{"formula": "PmTlGeBr6", "sg": "P312, no. 149", "xc": "r2SCAN+rVV10", "electron eff. mass (ab plane) [mₑ]": 1.6, "electron effective mass along the c axis [mₑ]": 0.97}
{"formula": "SrRbCl3", "sg": "Pnma, no. 62", "xc": "r2SCAN+rVV10", "electron effective mass me* along the a direction [mₑ]": 0.43, "electron effective mass along the c axis [mₑ]": 0.43, "electron effective mass along b [mₑ]": 0.44}